Simulation summary

r²SCAN+rVV10 gives a Ru atom (in C5H5Ru; bonded to 5 C, and to 3 Si of the surface) of the adsorbed product of the step Si-H* + RuCp2 → Si-Ru(C5H5)* + CpH on Si(100)-(2×1), with one H on each dimer atom (coverage 0.85 per nm²) (remark: the product may have lower forms) a distance from Ru to its nearest bonded C neighbour of 2.15 Å, a longest Ru–C bond of 2.24 Å, a length of the shortest bond from ruthenium to surface silicon of 2.37 Å, a longest adsorbate–surface Ru–Si bond of 2.46 Å and a z coordinate relative to the highest non-hydrogen atom of the slab without adsorbate of 1.2 Å.

r²SCAN+rVV10 gives a Ru atom (in a molecule with no bond to the surface; bonded to 10 C) of intact adsorbed (benzene)(1,3-cyclohexadiene)ruthenium on amorphous SiO2 with 4.1 OH per nm² (coverage 0.69 per nm²) (remark: one small patch, and a learned potential made the glass; the surface is metastable, as it has a lower form) a distance from Ru to its nearest bonded C neighbour of 2.11 Å, a longest Ru–C bond of 2.26 Å and a z coordinate relative to the highest non-hydrogen atom of the slab without adsorbate of 1.4 Å.

r²SCAN+rVV10 predicts that a Ru atom (bonded to 10 C) of intact adsorbed RuCp2 on HfO2(-111) (monoclinic, hydroxylated, 2.3 terminal OH nm⁻² + 2.3 bridging OH nm⁻²) (adsorbate coverage of 0.76 per nm²) has a distance from Ru to its nearest bonded C neighbour of 2.17 Å, a longest Ru–C bond of 2.19 Å and a z coordinate relative to the highest non-hydrogen atom of the slab without adsorbate of 3.2 Å.

r²SCAN+rVV10 gives a Ru atom (in C10H9Ru; bonded to 10 C) of the adsorbed product of the step RuCp2 → C10H9Ru* + H* (RuCp2 dissociates at a C-H bond of a ring) on Ir(111)-(2×2) with 0.25 ML of O in fcc sites (adsorbate coverage of 0.98 per nm²) (remark: the product may have lower forms) a distance from Ru to its nearest bonded C neighbour of 2.16 Å, a longest Ru–C bond of 2.27 Å and a z coordinate relative to the highest non-hydrogen atom of the slab without adsorbate of 2.4 Å.